First-principles data

amorphous SiCN:H with a hydrogen content of 39 at.% (simulation cell Si<sub>36</sub>N<sub>22</sub>C<sub>28</sub>H<sub>54</sub>), reaction Si-H + HF → Si-F + H2 of one molecule with one Si-H bond, at one 1.5 Å bond picked as typical, with the attacked Si bonded to 1 H, 1 N and 2 C, and the leaving H to 1 Si, with the molecule beside it, before it reacts by r2SCAN+rVV10 (remark: the glass is a bond-switching model) → distance of the departing hydrogen atom from the attacked silicon atom 1.49 angstrom, d(Si–F) between the attacked atom and the F from the molecule 3.96 angstrom, distance d(F–H) between the molecule's F and the H being transferred 1.00 angstrom, interatomic distance from the departing H to the transferring H 2.80 angstrom